bare (0001) face of beta-Si3N4, C atom (in CH3; bonded to 3 H, and to Si of the surface) of reacted SiMe3(NMe2) (split into C4H11NSi (on N and Si), H (on N) and CH3 (on Si)), adsorbate coverage of 0.67 per nm²
functional: r2SCAN ΔSCF on r2SCAN+rVV10 geometries
remark: not checked against measurements; the surface is metastable, as it has a lower form; other products may be lower
C 1s core-level shift (CLS) from the C site with 3 H and one Si as nearest neighbors in an isolated DMATMS molecule: -0.50 eV
initial-state C 1s CLS (ref.: C bonded to 3 H and Si in gas-phase DMATMS): 0.96 eV
final-state component of the C 1s CLS vs C bonded to 3 H and Si in Me3SiNMe2(g): -1.46 eV